| crystal | symmetry | case | theory | result | measured |
|---|---|---|---|---|---|
| spinel MgRh2O4 | - | - | GGA-PBEsol | a-axis length 8.524 angstrom; crystallographic density Dx 6.309 g/cm³; avg. NN distance rNN 2.016 angstrom; min. Mg–1NN distance 2.006 angstrom; longest Mg–neighbour distance in the first coordination sphere 2.006 angstrom | a = 8.53 Å (spinel) |
| Sc2AlN3 | P-3m1 | +1% uniaxial strain along [11-20] | GGA-PBEsol | a-axis length 3.080 angstrom; unit-cell edge length c 14.95 angstrom; crystallographic density Dx 4.271 g/cm³; avg. NN distance rNN 2.145 angstrom; min. N–1NN distance 2.087 angstrom; longest N–neighbour distance in the first coordination sphere 2.216 angstrom | - |
| Co2PtNiSi4 | Pm | -1.2% [010] uniaxial strain | r²SCAN | a-axis length 5.173 angstrom; b lattice parameter 3.296 angstrom; unit-cell edge length c 5.847 angstrom; crystallographic density Dx 8.061 g/cm³; avg. NN distance rNN 2.278 angstrom; min. Ni–1NN distance 2.325 angstrom | - |
| SmFe2Zn | Pnma | - | GGA-PBE | a-axis length 7.517 angstrom; b lattice parameter 6.587 angstrom; unit-cell edge length c 5.718 angstrom | - |
| YLuO3 | P63/mmc | -2.4% uniaxial strain along [0001] | GGA-PBEsol | a-axis length 3.657 angstrom; unit-cell edge length c 12.31 angstrom; crystallographic density Dx 7.264 g/cm³; avg. NN distance rNN 2.164 angstrom; min. Lu–1NN distance 2.112 angstrom; longest Lu–neighbour distance in the first coordination sphere 2.145 angstrom | - |
| Ru7Pt3 | Amm2 | +1.2% [001] uniaxial strain | GGA-PBEsol | a-axis length 4.306 angstrom; b lattice parameter 2.706 angstrom; unit-cell edge length c 23.85 angstrom; crystallographic density Dx 15.45 g/cm³; avg. NN distance rNN 2.656 angstrom; min. Pt–1NN distance 2.654 angstrom | - |
| ordered ZnSn0.5Ge0.5O3 | R3 | -1% [0001] uniaxial strain | DFT-LDA | a-axis length 5.131 angstrom; unit-cell edge length c 13.55 angstrom; crystallographic density Dx 6.743 g/cm³; avg. NN distance rNN 1.934 angstrom; min. O–1NN distance 1.872 angstrom; longest O–neighbour distance in the first coordination sphere 2.290 angstrom | - |
| LiZn3 | P6_3/mmc | - | r²SCAN | a-axis length 5.434 angstrom; unit-cell edge length c 4.311 angstrom; crystallographic density Dx 6.117 g/cm³; avg. NN distance rNN 2.662 angstrom | - |
| Au3Ag2In2Sn3 | Pm | - | r²SCAN | a-axis length 5.806 angstrom; b lattice parameter 4.106 angstrom; unit-cell edge length c 9.942 angstrom; crystallographic density Dx 10.19 g/cm³; avg. NN distance rNN 2.858 angstrom; β (conventional cell) 106.8 ° | - |
| RuIr3O8 | C2/m | - | r²SCAN | a-axis length 9.000 angstrom; b lattice parameter 6.324 angstrom; unit-cell edge length c 4.501 angstrom; crystallographic density Dx 10.45 g/cm³; avg. NN distance rNN 1.960 angstrom; β (conventional cell) 90.05 ° | - |
| tetragonal rutile tin dioxide | - | -0.8% [001] uniaxial strain | GGA-PBEsol | a-axis length 4.776 angstrom; unit-cell edge length c 3.180 angstrom; crystallographic density Dx 6.901 g/cm³; avg. NN distance rNN 2.061 angstrom; min. O–1NN distance 2.061 angstrom; longest O–neighbour distance in the first coordination sphere 2.066 angstrom | unstrained SnO2 (cassiterite, P42/mnm): a = 4.738, c = 3.187 Å; unstrained SnO2 (rutile, P42/mnm): density 6.85 g/cm³ |
| Dy2Fe5Ge8 | P-3m1 | - | GGA-PBE | a-axis length 4.027 angstrom; unit-cell edge length c 16.73 angstrom | - |
| Cs2Al2SO3 | R-3m | (0001) plane strained biaxially by -0.75% | GGA-PBE | a-axis length 5.795 angstrom; unit-cell edge length c 17.11 angstrom; crystallographic density Dx 4.004 g/cm³; avg. NN distance rNN 2.245 angstrom; min. S–1NN distance 2.371 angstrom; longest S–neighbour distance in the first coordination sphere 2.371 angstrom | - |
| W2NiAl5 | P4/mmm | - | GGA-PBEsol | a-axis length 3.742 angstrom; unit-cell edge length c 8.158 angstrom; crystallographic density Dx 8.161 g/cm³; avg. NN distance rNN 2.646 angstrom | - |
| CdIn2Se4 | P-42m | +0.5% biaxial strain in the (001) plane | r²SCAN | a-axis length 5.865 angstrom; unit-cell edge length c 5.996 angstrom; crystallographic density Dx 5.297 g/cm³; avg. NN distance rNN 2.622 angstrom; min. Cd–1NN distance 2.662 angstrom; longest Cd–neighbour distance in the first coordination sphere 2.662 angstrom | unstrained CdIn2Se4 (P-42m): density 5.54 g/cm³ (direct experimental density, not x-ray); unstrained CdIn2Se4 (tetragonal pseudocubic, P-42m): a = 5.85 Å (XRD) |
| Ti2N2O | Cmc21 | +0.5% uniaxial strain along [100] | GGA-PBEsol | a-axis length 10.07 angstrom; b lattice parameter 5.964 angstrom; unit-cell edge length c 5.413 angstrom; crystallographic density Dx 2.856 g/cm³; avg. NN distance rNN 1.843 angstrom; min. O–1NN distance 1.812 angstrom | - |
| AlBN2 | Pmm2 | - | r2SCAN+D3(BJ) | a-axis length 2.751 angstrom; b lattice parameter 6.814 angstrom; unit-cell edge length c 9.928 angstrom; crystallographic density Dx 2.349 g/cm³; avg. NN distance rNN 1.543 angstrom | - |
| LaMn2Li3 | P6/mmm | -1.2% [1-100] uniaxial strain | GGA-PBEsol | a-axis length 5.130 angstrom; unit-cell edge length c 4.879 angstrom; crystallographic density Dx 3.993 g/cm³; avg. NN distance rNN 2.724 angstrom; min. La–1NN distance 2.967 angstrom; longest La–neighbour distance in the first coordination sphere 2.978 angstrom | - |
| ZnSnO2 | Pmm2 | under 2 GPa pressure | PBE+D3(BJ) | a-axis length 5.490 angstrom; b lattice parameter 5.510 angstrom; unit-cell edge length c 8.095 angstrom; crystallographic density Dx 5.861 g/cm³; avg. NN distance rNN 2.066 angstrom; min. Sn–1NN distance 2.219 angstrom | - |
| HfTiN | Cmmm | -1.5% [100] uniaxial strain | r²SCAN | a-axis length 6.916 angstrom; b lattice parameter 7.523 angstrom; unit-cell edge length c 3.150 angstrom; crystallographic density Dx 9.742 g/cm³; avg. NN distance rNN 2.119 angstrom; min. N–1NN distance 2.082 angstrom | - |
| Pt4GeV | P-6m2 | +1.2% biaxial strain in the (0001) plane | r²SCAN | a-axis length 4.406 angstrom; unit-cell edge length c 5.479 angstrom; crystallographic density Dx 16.30 g/cm³; avg. NN distance rNN 2.587 angstrom; min. V–1NN distance 2.544 angstrom; longest V–neighbour distance in the first coordination sphere 2.874 angstrom | - |
| MoGeSi | Cmcm | (010) plane strained biaxially by -2% | GGA-PBE | a-axis length 4.547 angstrom; b lattice parameter 8.151 angstrom; unit-cell edge length c 4.542 angstrom; crystallographic density Dx 7.759 g/cm³; avg. NN distance rNN 2.614 angstrom; min. Mo–1NN distance 2.613 angstrom | - |
| ordered Hf0.25Ti0.75O2 | Cmmm | - | GGA-PBEsol | a-axis length 6.551 angstrom; b lattice parameter 6.592 angstrom; unit-cell edge length c 6.026 angstrom; crystallographic density Dx 5.744 g/cm³; avg. NN distance rNN 1.959 angstrom; min. Ti–1NN distance 1.938 angstrom | - |
| SrMn2Sn2 | Cmcm | - | GGA-PBE | a-axis length 4.930 angstrom; b lattice parameter 14.64 angstrom; unit-cell edge length c 6.875 angstrom | - |